Simulation summary

[LAK on r²SCAN geometries] amorphous Ga-Zn oxide (Ga:Zn = 2:1), Ga atom (bonded to 4 O at 1.80 to 1.90 Å), defect-free, quenched sample 3 (remark: such values missed their lab check; a learned potential made the glass): quadrupole coupling C_Q of ⁷¹Ga = 16.0 MHz
[r²SCAN with HSE06 band edges] rhombohedral lanthanum aluminum oxide (R-3c), Fe interstitial defect, growth conditions chosen to minimise the dopant's formation energy, Fe chemical potential 0 eV referenced to the element (remark: a lower state may be missing; not checked against measurements): formation energy with Fermi level at valence band top (charge +3) = -2.15 eV, formation energy with Fermi level at valence band top (charge +2) = -0.41 eV, formation energy with Fermi level at valence band top (charge +1) = 2.44 eV, formation energy with Fermi level at valence band top (charge 0) = 5.96 eV, formation energy with Fermi level at valence band top (charge -2) = 17.44 eV, formation energy with Fermi level in mid gap = 4.91 eV
[LC-ωPBE-D3(BJ)/SMD//B3LYP-D4] cleavage of the Si-C bond in SiF₃-CH₂NH₂ by aqueous F⁻, a cluster model for as-deposited and plasma-treated low-k dielectrics, associative attack at 1 molar etchant, with 3 more water molecules included explicitly (remark: this method missed its lab check): Gibbs energy barrier at 25 °C (largest rise from the reactants or any minimum reached first) = 127.9 kJ/mol, log10 of the Eyring rate per bond in s⁻¹ (25 °C, 1 mol/L of etchant) = -9.6
[HSE06 ΔSCF on r²SCAN+rVV10 geometries] a-Si₃N₄ surface at coverages of 4.3 nm⁻² for NH₂ and 4.3 nm⁻² for NH, C atom (in a molecule with no bond to the surface; bonded to 2 H and 2 C; 2.4 Å above the adsorbate-free surface's top heavy atom) of intact adsorbed Ru(EtCp)2, areal coverage of 0.86 per square nanometer (remark: its lab check passed, but had no case like this; one small patch, and a learned potential made the glass; the surface is metastable, as it has a lower form): core-level C 1s binding energy (from the vacuum level of the adsorbate-free surface, calibrated to one measured line) = 289.57 eV
[r²SCAN with semicore states] amorphous In-Zn mixed oxide with a molar In-to-Zn ratio of 5:1, In atom (bonded to 5 O at 2.05 to 2.30 Å), quenched sample no. 6, free of defects (remark: such values missed their lab check, which had only other elements; a learned potential made the glass): quadrupole coupling C_Q of ¹¹⁵In = -258 MHz
[rev-vdW-DF2] reaction ZrCpCl3(g) + 2 [AlCl3]2(g) + 13/2 H2(g) → ZrAl3(s) + AlCl3(g) + CpH(g) + 12 HCl(g) (remark: this method missed its lab check, putting depositions too far uphill): electronic reaction energy = 15.15 eV, reaction free energy with each gas at 1 bar (200 °C) = 11.91 eV, reaction free energy with each gas at 1 bar (300 °C) = 11.24 eV, reaction free energy with each gas at 1 bar (400 °C) = 10.58 eV
[r²SCAN with semicore states] amorphous In-Ga-Zn oxide (In:Ga:Zn = 2:1:2), In atom (bonded to 5 O at 2.07 to 2.23 Å) (the higher in coupling of 2 such), defect-free, quenched sample 5 (remark: such values missed their lab check, which had only other elements; a learned potential made the glass): quadrupole coupling C_Q of ¹¹⁵In = 294 MHz
[rev-vdW-DF2//r²SCAN+rVV10] bare amorphous Al2O3, etch step *OH + *OH → *O + H2O(g) (H2O forming from OH and a neighbouring OH; once the site has reacted with 2 HCl), at a site with one O that starts bonded to H at 0.97, Al at 1.85, Al at 1.88 and Al at 2.40 Å, whose 0.97 Å bond breaks, 1.11 nm² cell (remark: not checked against measurements; a higher saddle may lie on the way; includes a rearrangement after desorption; one patch of a glass that a learned potential made; the initial surface may have a lower form): overall barrier (largest rise from any state to a later one, desorption included) = 2.03 eV
[PBEsol on r²SCAN geometries] HfC (Fm-3m), Ge on C's site, rich limits set by the pure elements or spontaneous vacancies, ignoring other compounds (remark: not checked against measurements): solution energy (Hf-rich, Ge from bulk Ge) = 1.97 eV, solution energy (C-rich, Ge from bulk Ge) = 3.19 eV
[r2SCAN] a-In–Ga–Zn–O with cation ratio In:Ga:Zn = 1:3:6, Ga atom (bonded to 4 O; 3.87 Å from the defect) at an O vacancy (charge 0; the missing O was bonded to 1 Ga and 2 Zn; nearest metals Zn at 1.3 Å, Ga at 1.6 Å, Ga at 2.8 Å, Zn at 2.9 Å and Zn at 3.4 Å) (remark: such values missed their lab check; a learned potential made the glass; the sign means little, as η is near 1): quadrupole coupling C_Q of ⁷¹Ga = 17.2 MHz, field-gradient asymmetry η = 0.93
[r2SCAN] InAlP₂ (space group P-4m2) in which Zn replaces 3.12% of the In atoms (3.4×10²⁰ cm⁻³), ordered alloy phase, periodic dopants in the neutral charge state, undoped r2SCAN lattice vectors, spin-orbit effects omitted (remark: not checked against measurements): energy of the conduction valley at 0.21 of the way from Γ to Z relative to the band edge (undoped host) = 0.134 eV, change on doping in the energy of the conduction valley at 0.21 of the way from Γ to Z relative to the band edge = -0.005 eV, energy of the conduction valley at R relative to the band edge (undoped host) = 0.267 eV, change on doping in the energy of the conduction valley at R relative to the band edge = -0.007 eV
[harmonic transition-state theory on optB88-vdW//rev-vdW-DF2] reaction Rh(C2H4)2(acac)* + O* → Rh(CH3C(O)CHC(CH2)O)(C2H4)2* + OH* on Rh(100), acac: acetylacetonate (remark: the same calculation in rev-vdW-DF2 missed its lab check on barriers): log10 of the forward rate constant in s⁻¹ (200 °C, per site at unit coverages) = 2.9, log10 of the forward rate constant in s⁻¹ (300 °C, per site at unit coverages) = 4.6, log10 of the forward rate constant in s⁻¹ (400 °C, per site at unit coverages) = 5.7, log10 of the backward rate constant in s⁻¹ (300 °C, per site at unit coverages) = -1.2
[HSE06] In_Hf near the a-HfO₂/a-In₂O₃ interface, 2.2 Å deep in the a-HfO₂ layer measured from interface 1, bonded to 6 O (remark: one site in one model; involves a charge at which the stack's own anions bond to each other; this method missed its lab check; includes rebonding): mass-weighted displacement ΔQ between the charge states (+1/-1) = 12.5 amu^½ Å
[r2SCAN] alpha-quartz silicon dioxide (P3₂21), Li interstitial defect neighboring Zr replacing Si, total magnetic moment 1 μB for q = 0 and 0 μB for q = -1: mass-weighted displacement ΔQ between the charge states (0/-1) = 10.52 amu^½ Å, largest displacement of an atom between the charge states (0/-1) = 1.57 Å
[PW6B95-D3(BJ)//ωB97X-D3(BJ)] intermediate in the oxidative addition reaction RuCl₄ + N₂H₄ → Ru(NH₂)₂Cl₄ in the gas phase, singlet, with both the reactant and the product bonds (remark: not checked against measurements; a ground state's spin is unsure; spin-contaminated): enthalpy at 298 K relative to the separated reactants = -112.4 kJ/mol
[RPBE//rev-vdW-DF2] the reaction CH3CCH* → CH3CC* + H* on Al/Ru-terminated RuAl(110) (remark: not checked against measurements): reaction energy (each species adsorbed separately) = 0.30 eV
[PBEsol] rock-salt tantalum monocarbide, Pd replacing Ta (remark: not checked against measurements): isotropic principal value of the elastic dipole (positive if it expands the crystal) = 2.2 eV
[r2SCAN] O interstitial close to the Si(111)/SiO₂ interface, d = 2.9 Å into a-SiO₂ (interface 1), coordination 1 O + 1 Si for charge 0 and 2 Si for charge -2 (remark: one site in one model; a metastable level in HSE06; the same calculation in HSE06 missed its lab check): transition level above valence band of Si (0/-1) = 0.08 eV
[r2SCAN] wurtzite AlN with 16.7% In and 16.7% La on the cation sublattice, relaxed lattice parameters and positions (zero stress), one Al₃₂In₈La₈N₄₈ SQS, no configurational averaging: longitudinal sound speed along c at open circuit = 7.75 km/s
[r2SCAN] rhombohedral barium titanium oxide, Fe interstitial defect: Bader charge of the Fe atom (defect charge +4) = 1.65 e, Bader charge of the Fe atom (defect charge +3) = 1.46 e, Bader charge of the Fe atom (defect charge +2) = 1.18 e, Bader charge of the Fe atom (defect charge +1) = 0.93 e
[HSE06] wurtzite zinc(II) oxide, S replacing O, charge +1, spin 1/2, about C1 symmetry, nucleus: Zn with 3 O at 1.93 to 1.94 Å and 1 S at 2.28 Å, 2.28 Å from the atom with the most spin, the lower in isotropic coupling's size of 2 such (remark: this charge is never the stable one; not fully relaxed; probably depends on the cell's size; sensitive to the k-mesh): quadrupole coupling eQVzz/h of ⁶⁷Zn = 25.2 MHz, field-gradient asymmetry η = 0.29, net spin on the atom (in its Voronoi cell) = 0.027 electrons, net s spin on the atom (in its PAW sphere) = -0.005 electrons, net p spin on the atom (in its PAW sphere) = 0.005 electrons, net d spin on the atom (in its PAW sphere) = 0.026 electrons
[DD-PBE0 on HSE06 geometries] zinc-blende GaAs (F-43m), O on As's site next to Si on Ga's site, charge +1, spin 1/2, about C1 symmetry, nucleus: Ga with 3 As at 2.40 to 2.42 Å, 4.14 Å from the atom with the most spin (remark: this charge is never the stable one): net spin on the atom (in its Voronoi cell) = 0.085 electrons
[r2SCAN] interstitial O near SiO₂ on polar GaN faces, 0.8 Å into the amorphous SiO2 from interface 1, the Ga face, (0001), of GaN against SiO2, bonded to 2 Ga + 1 Si at charge +1, bonded to 1 Ga + 1 Si at charge -2 (remark: one site in one model; one charge is only metastable; the defect moves or rebonds away from this site; the same calculation in HSE06 missed its lab check): transition level above valence band of GaN (+1/0) = -0.07 eV
[RPBE] NbC (Fm-3m), in tension along [111], other stresses relaxed (remark: past the first instability in r2SCAN): true tensile stress (at 27.5% tensile strain) = 71.3 GPa, true tensile stress (at 30% tensile strain) = 72.5 GPa, true tensile stress (at 32.5% tensile strain) = 73.0 GPa, true tensile stress (at 35% tensile strain) = 73.0 GPa, true tensile stress (at 37.5% tensile strain) = 72.3 GPa, true tensile stress (at 40% tensile strain) = 69.9 GPa
[PBEsol on HSE06 geometries] bixbyite In2O3 (Ia-3), Al on In's site next to N on O's site, charge +2, spin 1/2, on the In site with 6 O at a mean 2.19 Å, about C1 symmetry, nucleus: Al with 4 O at 1.85 to 1.96 Å and 1 N at 1.91 Å, part of the defect, 1.91 Å from the atom with the most spin (remark: the isotropic part lacks core polarization): isotropic ²⁷Al hyperfine coupling a = -16.4 MHz, axial ²⁷Al hyperfine coupling b (A∥ = a + 2b) = 1.48 MHz
[r2SCAN] tetragonal Zn₂SnO₄ (dizinc stannate) (P4₁22), N interstitial defect (remark: the spin is unsure; a lower state may be missing): unpaired electrons (charge +3) = 0.0, unpaired electrons (charge +2) = 1, unpaired electrons (charge +1) = 2, unpaired electrons (charge 0) = 1, unpaired electrons (charge -1) = 0.0, local moment on the N atom (charge +2, in its PAW sphere) = 0.52 μB
[r²SCAN + T-matrix and Boltzmann transport] wurtzite gallium(III) nitride (P6₃mc), Fe interstitial defect, charge state +1, 3 unpaired electrons, free-carrier scattering neglected, defect concentration 1 × 10²⁰ cm⁻³, T = 300 K, RTA (remark: this method missed its lab check on dopants that give free carriers; the defect's scattering is probably a little low; leaves out scattering by the defect's spin or reorientation): phonon frequency (below which 50% of the heat is carried) = 2.0 THz, phonon mean free path (below which 50% of the heat is carried) = 770 nm
[optB88-vdW//rev-vdW-DF2] elementary step Hf(NH₂)F₃* → Hf(NH₂)F₂* + F* at the Hf/N-terminated (100) surface of HfN (remark: this method puts whole depositions too far uphill): reaction energy (each species adsorbed separately) = 0.50 eV
[rev-vdW-DF2 on r²SCAN+rVV10 geometries] amorphous GeS2, reaction S-S + H2O → S-OH + H-S of one molecule with one S-S bond, at one 2.06 Å bond picked as typical, with the attacked S bonded to 1 S and 1 Ge, and the leaving S to 1 S and 1 Ge at an angle of 102° to the bond (remark: barely checked against measurements; a learned potential made the glass; probably about 0.2 eV too low, to judge by coupled cluster on molecules; the highest of 2 saddles): transition-state energy (relative to the free gas and the empty glass) = 2.35 eV, activation barrier (from the molecule's lowest state beside the bond) = 2.62 eV
[r²SCAN on r²SCAN+rVV10 geometries] clean Cu₂O(111), intact adsorbed MeOH, areal coverage of 0.81 per square nanometer (remark: another termination may be more stable; the surface is metastable, as it has a lower form; includes a rearrangement of the slab): shift of the vacuum level by the adsorbate (relative to the adsorbate-free surface) = -0.72 eV
[r²SCAN ΔSCF on r²SCAN+rVV10 geometries] a-HfO₂ (6.7 F/nm²), F atom (bonded to H, and to Hf of the surface; donating an H bond to F) of intact adsorbed HF, areal coverage of 0.84 per square nanometer (remark: its lab check passed, but had no case like this; one small patch, and a learned potential made the glass; the surface is metastable, as it has a lower form; at best metastable, as a reacted form is lower; a bond of the surface opens): core-level F 1s binding energy (from the vacuum level of the adsorbate-free surface, calibrated to one measured line) = 692.91 eV
[r²SCAN+rVV10] amorphous Si₄₀O₇₀ cell representing SiOₓ at x = 1.75, reaction Si-Si + HCl → Si-Cl + H-Si of one molecule with one Si-Si bond, at one 2.3 Å bond picked for a low product, with the attacked Si bonded to 3 O and 1 Si, and the leaving Si to 3 O and 1 Si at angles of 110°, 110° and 111° to the bond, in the product (remark: the glass is a bond-switching model): Bader charge of the attacked Si = 3.21 e, Bader charge of the leaving Si = 3.13 e, Bader charge of the molecule's Cl = -0.75 e, Bader charge of the transferred H = -0.67 e